Simulation summary

In$_4$Ga$_2$TeSe$_5$ (space group No. 8), 2D sheet, 2-layer / optB88-vdW (remark: doubtful) / E$_{vac}$ − E$_{VBM}$: 5.78 eV
Sn2SbCl (space group R-3m), (11-20) surface, 4.5 Å film / HSE06 / E$_{vac}$ − E$_{VBM}$: 4.69 eV